Simulation summary

Within DFT-r2SCAN, a (001) slab of Ir2PtGe4 [No. 12] (11.3 Å thick film) is found to have a mean NN distance of 2.428 Å, a vertical distance between the film's topmost and bottommost nuclei of 8.895 Å and a shortest interatomic contact of 2.371 Å. Within DFT-PBEsol, a (100) slab of Sc6RuCo [No. 139] (4.4 Å thick film) is found to have a mean NN distance of 2.612 Å, a vertical distance between the film's topmost and bottommost nuclei of 2.225 Å and a shortest interatomic contact of 2.468 Å.